Computed values

* LaAcO3 (P3m1, No. 156): HSE06 volume 17.3 Å³ per atom
* Rh4As (Cmmm, No. 65): r2SCAN (remark: the magnetic order is undecided) net magnetic moment 0.22 μB per atom
* Pd3TlInSe2 (R-3m, No. 166): linear response in PBEsol electron-phonon coupling λ 0.43
* ThPo2 (Pnma, No. 62): r2SCAN density 10.35 g/cm³, energy above competing phases 34 meV/atom, cohesive energy 4.47 eV/atom